First-principles data

r²SCAN+rVV10 gives SrAu2GeS4 in I222, orthorhombic a magnetic moment of 0.00 μB per atom.
r2SCAN meta-GGA predicts that LiHfS2 in R3m, rhombohedral has a D_calc of 5.80 g/cm³, a ΔE vs. competing phases of 75 meV/atom, an E_coh per atom of 5.11 eV atom⁻¹ and a D(EF) of 0.31 per eV per atom.
r2SCAN meta-GGA gives the (10-14) surface of SrCe2N3 in P63/mmc a WF of 2.24 eV.
Boltzmann equation in r²SCAN, with Cd's mass set to 24.3 gives CdCN2 in R-3m, rhombohedral (temperature: 300, mass of: Cd, mass: 24.3) a r2SCAN Boltzmann-transport lattice thermal conductivity κ_lat at 300 K, averaged over x, y and z, with the mass of one element artificially changed of 10.65 W/mK, a maximum directional κL at 300 K from the r2SCAN phonon Boltzmann transport equation with one element's mass modified of 13.91 W/mK, a smallest principal component of the lattice thermal conductivity tensor at 300 K from the Boltzmann transport equation with r²SCAN and a modified mass for one element of 9.02 W/mK, a ratio of κph along the most conductive direction to that along the least conductive at 300 K with one element assigned a different mass (Boltzmann transport, r²SCAN meta-GGA) of 1.54, a direction-averaged κL at 300 K without isotope scattering (r2SCAN phonon BTE, modified atomic mass for one element) of 10.69 W/mK and a r²SCAN BTE mode-averaged phonon linewidth normalized by frequency at 300 K with mass substitution on one element of 3.22 %.
r2SCAN meta-GGA predicts that the FeN(110) surface in F-43m, cubic has an ionization potential of 4.37 eV.
r²SCAN+rVV10 predicts that KSnAs in P6_3mc, hexagonal has a bulk modulus B of 31 GPa.
G0W0@r²SCAN predicts that Zr2Co2Pb in P4/mbm, tetragonal (start: r²SCAN) has a τe at 2 eV (G₀W₀) of 7.3 fs, an electron λ_inel (2 eV, G₀W₀) of 1.46 nm, a G0W0 hole lifetime at 2 eV of 6.9 fs, a hole IMFP at 2 eV (G0W0) of 0.8 nm and an electron λ_inel (5 eV, G₀W₀) of 0.7 nm.
r²SCAN+U predicts that MnSnF6 in R-3, rhombohedral has a bulk modulus B of 16 GPa.
DFT (PBEsol) predicts that SrPd3O6 in Cmmm, orthorhombic (temperature: 300) has a relative contribution of four-phonon processes to the scattering of heat-carrying modes at 300 K, from the Boltzmann transport equation with the PBEsol functional of 7.1 % and a thermal-conductivity-weighted median phonon mean free path Λ50 at 300 K (Boltzmann transport, PBEsol) of 123.2 nm.
a photodiode's simulation (drift-diffusion, with HSE06's gap and carriers and r²SCAN's spectrum) predicts that Ga6Se7 in P2_1/m, monoclinic (remark: for evenly absorbed light, since the calculation absorbs none) has a photodetector bandwidth of 0.66 GHz and a J_sat of 150.6 A/cm².
r²SCAN, for the best-conducting or the mean polarisation gives Zr4Zn2O in C2/m, monoclinic (remark: above a zero of ε1 at 1.13 eV that is too damped to count) a lowest plasmon energy (best-conducting or mean polarization) of 15.74 eV.
r²SCAN+rVV10 predicts that ScInS3 in R3c has a bulk modulus B of 88 GPa.
r²SCAN+rVV10 gives the SbTeS3(011) surface in P2_1/m, monoclinic (remark: perhaps lowered by a distortion) a surface energy per unit area of 0.10 J m⁻².
r²SCAN+rVV10 predicts that BiSb3S6 in P2_1/m, monoclinic has a formation enthalpy of -0.35 eV atom⁻¹.
r2SCAN meta-GGA gives BaSb2O(BO3)2 in Pnma, orthorhombic a bulk modulus B of 27 GPa.
r²SCAN+rVV10 predicts that In2AlBi3 in I-4m2, tetragonal has a bulk modulus B of 41 GPa.